formula & system & theory & remark & transition-state energy relative to the adsorbed state [eV] & transition-state energy relative to the separated reactants [eV] & reverse barrier from the adsorbed products [eV] & overall barrier height, largest energy difference between any state and a later, higher one, counting desorption [eV] \\
\hline
amorphous SiO2 with 4.1 OH per nm² & reaction O-H* + SiMe3Cl → O-SiMe2Cl* + CH4 (first ligand exchange), 1.45 nm² cell & ωB97M-V//r²SCAN+rVV10 & r2SCAN+rVV10 missed its lab check on barriers; one patch of a glass that a learned potential made & 2.16 & 1.29 & 3.22 & 2.16 \\